DFT results

12.5 cat% Si-doped t-ZrO2 (P42/nmc) with dopants filling, one after another, neighboring cation layers normal to the polar-phase a axis, no external stress, supercell composition Zr28Si4O64; r²SCAN+rVV10 (remark: this method missed its lab check; the tetragonal cell is distorted, and is tetragonal only on average); average low-frequency dielectric constant at constant strain: 27.6; minimum principal value of the static relative permittivity tensor at fixed strain: 18.6; intermediate principal static dielectric constant at constant strain: 30.9; greatest principal value of the static relative permittivity tensor at zero strain change: 33.2